Computed values

HSE06 predicts that CN [Pnnm] (at 16 GPa) has a d<sub>max</sub> from N to its first coordination shell of 1.449 Å and a ΔV/V<sub>0</sub> of -3.978 %.
r²SCAN+D3(BJ) predicts that triclinic CH<sub>3</sub>N<sub>3</sub>O<sub>2</sub>Se [No. 2] (under 2 GPa pressure) has a d<sub>max</sub> from N to its first coordination shell of 1.229 Å and a ΔV/V<sub>0</sub> of -9.045 %.
r2SCAN gives orthorhombic Ga<sub>2</sub>BN<sub>3</sub> [No. 44] (under 7.5 GPa pressure) a d<sub>max</sub> from N to its first coordination shell of 1.923 Å and a ΔV/V<sub>0</sub> of -2.959 %.
r²SCAN+D3(BJ) gives monoclinic C<sub>5</sub>H<sub>8</sub>N<sub>4</sub>O<sub>4</sub> [No. 9] (under 6 GPa pressure) a d<sub>max</sub> from N to its first coordination shell of 1.053 Å and a ΔV/V<sub>0</sub> of -16.04 %.
r²SCAN+D3(BJ) gives monoclinic C<sub>10</sub>Br<sub>8</sub>N<sub>2</sub> [No. 14] (under 1 GPa pressure) a d<sub>max</sub> from N to its first coordination shell of 1.174 Å and a ΔV/V<sub>0</sub> of -7.714 %.
HSE06 predicts that monoclinic ZnN<sub>6</sub> [No. 5] (-3% isotropic strain within the (001) plane) has a d<sub>max</sub> from N to its first coordination shell of 1.217 Å.
r2SCAN gives orthorhombic AgCNSe [No. 58] a d<sub>max</sub> from N to its first coordination shell of 1.169 Å.
r²SCAN+D3(BJ) predicts that monoclinic C<sub>6</sub>N<sub>6</sub>O<sub>3</sub> [No. 14] (under 2 GPa pressure) has a d<sub>max</sub> from N to its first coordination shell of 1.374 Å and a ΔV/V<sub>0</sub> of -11.24 %.
HSE06 gives orthorhombic SbNO [No. 24] (-1.5% [001] uniaxial strain) a d<sub>max</sub> from N to its first coordination shell of 1.917 Å and a mean transverse normal strain of 0.547 %.
r2SCAN gives Sc8C2N2Se3S [C2/m] (-4.5% biaxial strain in the (001) plane) a d<sub>max</sub> from N to its first coordination shell of 2.288 Å and an out-of-plane strain ε<sub>⊥</sub> for the (001) orientation of 2.465 %.
r2SCAN predicts that PbMg3SrN4 [Cm] (uniaxial strain ε = -3% along [001]) has a d<sub>max</sub> from N to its first coordination shell of 2.258 Å and a mean transverse normal strain of 0.625 %.
HSE06+D3 gives triclinic C<sub>9</sub>H<sub>8</sub>ClNO<sub>3</sub> [No. 2] (under 3 GPa pressure) a d<sub>max</sub> from N to its first coordination shell of 1.372 Å and a ΔV/V<sub>0</sub> of -14.82 %.
r2SCAN predicts that Zr3Ti3C2N4 [Pmm2] has a d<sub>max</sub> from N to its first coordination shell of 2.302 Å.
r²SCAN+D3(BJ) gives triclinic C<sub>5</sub>H<sub>5</sub>N<sub>3</sub>O [No. 2] (under 6 GPa pressure) a d<sub>max</sub> from N to its first coordination shell of 1.332 Å and a ΔV/V<sub>0</sub> of -18.36 %.
PBEsol predicts that orthorhombic ZrNbVN<sub>3</sub> [No. 44] (-1.6% isotropic strain within the (001) plane) has a d<sub>max</sub> from N to its first coordination shell of 2.268 Å and an out-of-plane strain ε<sub>⊥</sub> for the (001) orientation of 1.577 %.
HSE06 gives monoclinic La<sub>4</sub>N<sub>2</sub>O<sub>3</sub> [No. 12] (+0.8% isotropic strain within the (001) plane) a d<sub>max</sub> from N to its first coordination shell of 2.369 Å and an out-of-plane strain ε<sub>⊥</sub> for the (001) orientation of -0.830 %.